First-principles data

When the reaction AlH* + 2 F* → Al vacancy + AlHF2(g) at a top Al atom (originally bonded to 6 F) on alpha-AlF3 (01-12), 6-fold coordinated site (cell area 1.92 nm²) is calculated with RPBE//r2SCAN+rVV10 (remark: not checked against measurements), the etch product desorption energy is 3.08 eV.

We ran RPBE//r2SCAN+rVV10 on the reaction Si(HCOO)4* + 4 H* (on O) → Si vacancy holding 4 H + Si(HCOO)4(g) at a top Si atom (originally bonded to 4 O) on amorphous SiO2 containing 1.4 free OH per nm² (cell area 1.45 nm²) (remark: not checked against measurements; a state may be metastable; another Si also takes a fifth neighbour, which the equation doesn't show; one patch of a glass that a learned potential made; the site is in a strained three-membered ring; the surface is metastable, as it has a lower form) and found that its etch product desorption energy is -0.24 eV.

We ran RPBE//r2SCAN+rVV10 on the reaction Mg(OiPr)* + F* → Mg vacancy + MgF(OiPr)(g) at a top Mg atom (originally bonded to 5 F) on (110)-oriented MgF2 surface (cell area 1.58 nm²) (remark: not checked against measurements) and found that its etch product desorption energy is 3.95 eV.

We ran rev-vdW-DF2//r2SCAN+rVV10 on the reaction Zn(NMe3)* + 2 F* → Zn vacancy + ZnF2(NMe3)(g) at a top Zn atom (originally bonded to 5 F) on (110)-oriented ZnF2 surface (cell area 1.65 nm²) (remark: not checked against measurements) and found that its etch product desorption energy is 3.65 eV.

When the reaction Zr(C2H5)3* + F* → Zr vacancy + ZrF(C2H5)3(g) at a top Zr atom (originally bonded to 6 F) on ZrF4 in amorphous form (cell area 1.39 nm²) is calculated with rev-vdW-DF2//r2SCAN+rVV10 (remark: not checked against measurements; one site of one small amorphous model), the etch product desorption energy is 2.28 eV.

We ran r2SCAN+rVV10 on the reaction YCl3(PMe3)2* + 3 H* (on O) → Y vacancy holding 3 H + YCl3(PMe3)2(g) at a top Y atom (originally bonded to 5 O) on bare bixbyite Y2O3(111) (1.94 nm² cell) (remark: not checked against measurements; a state may be metastable) and found that its etch product desorption energy is 6.16 eV.

We ran r2SCAN+rVV10 on the reaction ZrH2* + 2 F* → Zr vacancy + ZrH2F2(g) at a top Zr atom (originally bonded to 6 F; already out on the surface, 6.4 Å from its lattice site) on F-terminated m-ZrO2(-111) (18.0 F nm⁻²) (1.33 nm² cell of a rebuilt version of the surface) (remark: not checked against measurements; includes a rearrangement of the surface; the surface has many rebuilt forms, and lower ones may exist; the surface is metastable, as it has a lower form) and found that its etch product desorption energy is 3.19 eV.

When the reaction Mg(dmpe)* + 2 Cl* → Mg vacancy + MgCl2(dmpe)(g) (dmpe = 1,2-bis(dimethylphosphino)ethane) at a top Mg atom (originally bonded to 5 Cl) on (10-14)-oriented MgCl2 surface (cell area 1.56 nm²) is calculated with HSE06-D3(BJ)//r2SCAN+rVV10 (remark: not checked against measurements), the etch product desorption energy is 3.58 eV.

We ran ωB97M-V//r2SCAN+rVV10 on the reaction Zr(OCH3)4* → Zr vacancy + Zr(OCH3)4(g) at a top Zr atom (originally bonded to 6 F) on (-111) face of β-ZrF4 (cell area 1.80 nm²) (remark: not checked against measurements; a state may be metastable) and found that its etch product desorption energy is 3.42 eV.

We ran HSE06-D3(BJ)//r2SCAN+rVV10 on the reaction Cu(CH3CN)* + Cl* → Cu vacancy + CuCl(CH3CN)(g) at a top Cu atom (originally bonded to 3 Cl) on (110)-oriented CuCl surface (cell area 1.60 nm²) (remark: not checked against measurements; the whole slab distorted, so it may not be the real surface) and found that its etch product desorption energy is 1.99 eV.

We ran HSE06-D3(BJ)//r2SCAN+rVV10 on the reaction Pd(OH)2* → Pd vacancy + Pd(OH)2(g) at a top Pd atom (originally bonded to 4 Cl) on α-PdCl2, (110) surface (cell area 1.55 nm²) (remark: not checked against measurements) and found that its etch product desorption energy is 5.52 eV.

We ran r2SCAN+rVV10 on the reaction Hf(CO)2* + 4 F* → Hf vacancy + HfF4(CO)2(g) at a top Hf atom (originally bonded to 6 F) on HfOF2 in amorphous form (cell area 1.39 nm²) (remark: not checked against measurements; a state may be metastable; one site of one small amorphous model) and found that its etch product desorption energy is 3.17 eV.

When the reaction Pb(HCOO)2* → Pb vacancy + Pb(HCOO)2(g) at a top Pb atom (originally bonded to 7 F) on (111) face of β-PbF2 (cell area 1.35 nm²) is calculated with rev-vdW-DF2//r2SCAN+rVV10 (remark: not checked against measurements; may include a rearrangement of the surface; the vacancy's form may be peculiar to r2SCAN+rVV10), the etch product desorption energy is 2.22 eV.

We ran r2SCAN+rVV10 on the reaction In(OH)* + 2 F* → In vacancy + InF2(OH)(g) at a top In atom (originally bonded to 3 O and 3 F) on fluorinated (111) surface of cubic bixbyite In2O3, 3.4 F atoms/nm² (cell area 1.78 nm²) (remark: not checked against measurements) and found that its etch product desorption energy is 6.75 eV.

We ran ωB97M-V//r2SCAN+rVV10 on the reaction Ga(OCH3)3* → Ga(OCH3)3(g) at the added Ga atom (originally bonded to 6 F) on GaF3(01-12) carrying one additional GaF3 formula unit (cell area 2.01 nm²) (remark: not checked against measurements) and found that its etch product desorption energy is 4.43 eV.

When the reaction CdBr* + F* → Cd vacancy + CdFBr(g) at a top Cd atom (originally bonded to 7 F) on (111)-oriented CdF2 surface (cell area 1.50 nm²) is calculated with rev-vdW-DF2//r2SCAN+rVV10 (remark: not checked against measurements), the etch product desorption energy is 3.74 eV.